Computed values

crystal, symmetry, theory, E(VB) − E(VB−1) [eV]
YCl₃·6H₂O, P2/c, r2SCAN+rVV10, 0.00
Rb₂Hg₃Te₄, Pbcn, r2SCAN+rVV10, 0.00
CaMg₃SiN₄, I4₁/a, r²SCAN, 0.00
YAg₂SbS₄, P2/m, r²SCAN, 0.98